DFT results

DFT-r2SCAN run on Sr6Ca2N4Se (R3m, no. 160), +1.6% equibiaxial strain in (0001) finished: cell volume per atom = 27.3 Å³/atom
optB88-vdW run on LaPt4Ag (P-6m2) finished: cell volume per atom = 19.6 Å³/atom
DFT-HSE06 run on IrPdCuGa (F-43m, no. 216) finished: cell volume per atom = 13.5 Å³/atom
DFT-PBEsol run on YTlGeCl6 (P312, no. 149) finished: cell volume per atom = 30.7 Å³/atom